DFT results

hafnium niobium nitride Hf$_2$Nb$_3$N$_4$ [P$\bar{3}$m1] by SevenNet-0 (machine-learned potential) (remark: without LO-TO splitting) -> highest optical phonon frequency at Γ 448 cm^-1
BaCuGa intermetallic [P$\bar{6}$m2], on the lattice of BaPdGa by PBEsol (remark: without LO-TO splitting) -> highest optical phonon frequency at Γ 161 cm^-1
scandium indium oxide ScIn$_3$O$_6$ [R3] by r2SCAN (remark: without LO-TO splitting) -> highest optical phonon frequency at Γ 622 cm^-1
hafnium titanium sulfide HfTi$_2$S$_6$ [R$\bar{3}$], on the lattice of HfZr2S6 by PET-OMat-S+D3(BJ) (machine-learned potential) (remark: without LO-TO splitting) -> highest optical phonon frequency at Γ 319 cm^-1
Y2C electride [R-3m] by PBEsol (remark: without LO-TO splitting) -> highest optical phonon frequency at Γ 396 cm^-1
rubidium rhodium telluride RbRhTe$_2$ [R$\bar{3}$m] by HSE06 (remark: without LO-TO splitting) -> highest optical phonon frequency at Γ 208 cm^-1
ordered Sn$_{0.5}$Ge$_{0.25}$Si$_{0.25}$ [C2], +2.4% uniaxial strain along [100], other dimensions held by PET-OMat-S (machine-learned potential) (remark: without LO-TO splitting) -> highest optical phonon frequency at Γ 392 cm^-1
AlB$_3$N$_3$P [R3m] by PBEsol (remark: without LO-TO splitting) -> highest optical phonon frequency at Γ 1145 cm^-1